First-principles data

| crystal | space group | case | theory | remark | result |
|---|---|---|---|---|---|
| Ru(acac)2(CO)2 adsorbed on Ru(0001) precovered with 1.9 acac per nm² | - | 1.59 nm² cell, acac: acetylacetonate | RPBE//rev-vdW-DF2 | the same calculation in rev-vdW-DF2 missed its lab check on clean surfaces | adsorption energy E_ads (negative = bound) 2.15 eV; ΔΔE_ads vs. clean surface (positive = weaker binding) 1.62 eV |
| amorphous 5:1:6 indium-gallium-zinc oxide | - | O atom (neighbours In at 2.13 Å (which has 6 O), In at 2.20 Å (6 O), In at 2.25 Å (6 O), In at 2.30 Å (6 O)), defect-free, quenched sample 3, rearranged to a lower form, 1 eV broadening, energy scale calibrated to ZnO's measured peak | LAK with a full core hole on r2SCAN geometries | not checked against measurements; a learned potential made the glass | O K-edge XANES peak height (absolute cross section, peak 1 of 3) 1.12 Mb; absolute height of the 2nd of 3 peaks in the oxygen K-edge absorption spectrum 0.69 Mb; oxygen K-edge X-ray absorption cross section at peak 3 of 3 0.79 Mb |
| RP-phase Sr3Ti2O7 | - | (001) film clamped to the lattice of SrRuO3, space group I4/mmm, the ideal Ruddlesden-Popper cell's axes a ≤ b, single domain at 0 K and fixed strain | PBEsol | the same calculation in r2SCAN+rVV10 missed its lab check | large-signal out-of-plane permittivity over ±1 MV/cm 28.6; change in out-of-plane polarization from 0 to 1 MV/cm 2.44 μC/cm2; volumetric energy storage density (ESD) at 1 MV/cm applied across the film thickness 1.22 J/cm³ |
| Cd_W in free-standing monolayer 2H-WSe2 | - | - | HSE06 | such values missed their lab check | double acceptor level (1−/2−) above Ev 2.16 eV; double acceptor level (1−/2−) below Ec -0.08 eV; charge-state transition energy E(-1/-2) on the absolute vacuum scale -3.32 eV |
| wurtzite GaN co-doped with Li (8.33% of cation sites) and Nb (8.33% of cation sites) | - | stress-free, one quasi-random Ga40Li4Nb4N48 cell, single domain | LDA | the same calculation in r2SCAN+rVV10 missed its lab check | d33 4.6 pm/V; d31 -2.2 pm/V; d15 -3.1 pm/V; d33,f with in-plane substrate clamping, along c 3.16 pm/V |
| fluorinated α-Al2O3(0001), with 15.3 F per nm² | - | top Al atom (originally bonded to 3 O and 3 F) carrying 1 OH (the surface has 1 F fewer), 1.37 nm² cell | r2SCAN+rVV10 | - | Bader charge of the Al atom 2.62 e; overall QTAIM (Bader) charge of the ligands -0.84 e; outward relaxation of the Al atom 0.02 Å; d_min(Al–surface) 1.76 Å; remaining surface coordination of the Al atom, ligands excluded 5 |
| the reaction CpH* → (Cp)* + H* on Rh(111) | - | - | rev-vdW-DF2 | this method missed its lab check | forward barrier Ea,fwd, referenced to the adsorbed reactant 0.27 eV; saddle-point energy with respect to the gaseous reactant -2.02 eV |
| B4 zinc monoxide | - | Cr atom occupying a Zn lattice site, charge +2, spin 1, about C3v symmetry, nucleus: O with 1 Cr at 1.78 Å and 3 Zn at 2.11 to 2.13 Å, 1.78 Å from the atom with the most spin, mean of 3 alike | DD-PBE0 on HSE06 geometries | - | isotropic hyperfine parameter a for ¹⁷O 1.05 MHz; uniaxial hyperfine constant b of the oxygen-17 nucleus (A∥ = a + 2b) 4.30 MHz; nuclear quadrupole coupling constant of ¹⁷O -2.25 MHz; atomic spin population (Voronoi partitioning) 0.019 electrons |
| otherwise H-covered 4H-SiC(000-1) | - | reaction C2H4(g) → C2H4* (addition to dangling bonds; one C atom bonds to each site) at two neighbouring top atoms (bare C and bare C), 0.98 nm² cell | transition-state theory on r2SCAN+rVV10 | this method missed its lab check on barriers; a spin crossing wasn't calculated; its electronic state is in doubt | log10 r (r in s⁻¹ per free site), from the gas phase at 1 Torr and 1100 °C 2.9; log10 r (r in s⁻¹ per free site), from the gas phase at 1 Torr and 1350 °C 2.9; log10 r (r in s⁻¹ per free site), from the gas phase at 1 Torr and 1600 °C 3.0 |
| reaction acac* → CH3C(CH)O* + CH3CO* on Al/Rh-terminated RhAl(110) | - | acac: acetylacetonate | harmonic transition-state theory on r2SCAN+rVV10//rev-vdW-DF2 | the same calculation in rev-vdW-DF2 missed its lab check on barriers | log10 of the forward rate coefficient in s⁻¹ at 200 °C 7.0; log10 of the forward rate coefficient in s⁻¹ at 300 °C 8.2; log10 of the forward rate coefficient in s⁻¹ at 400 °C 9.0; log10 of the backward rate constant in site⁻¹ s⁻¹ at 300 °C and unit coverages 6.1 |
| Si-O scission by OH⁻(aq) in Si(OH)3-OHf(OH)3 (Hf silicate cluster) | - | 3 further explicit waters, etchant at 1 mol/L, associative path | ωB97M-V/C-PCM//B3LYP-D4 | this method missed its lab check; includes the metal's uptake of water; the metal may hold too few waters; forms with a further bridge, which can be much lower, were left out | Gibbs free energy of the reactant complex relative to the separated reactants at 25 °C -118.3 kJ mol⁻¹; G(TS1) − G(separated reactants) for Si–O formation at 25 °C -37.5 kJ mol⁻¹; G_rel of the 1st intermediate (adduct, T = 25 °C, referenced to separated reactants) -46.9 kJ mol⁻¹; Gibbs energy ΔG of the 2nd intermediate (addition complex) relative to the infinitely separated reactants at 25 °C -69.2 kJ mol⁻¹; TS3 free energy vs. free reactants (Si-O bond rupture, 25 °C) -55.9 kJ mol⁻¹; ΔG of the product complex vs. separated reactants (25 °C) -100.3 kJ mol⁻¹ |
| iridium | Fm-3m, #225 | (301) surface plane, unreconstructed, vicinal to (100) | LDA on rescaled PBEsol geometries | not checked against measurements | surface energy γ 3.68 J/m^2 |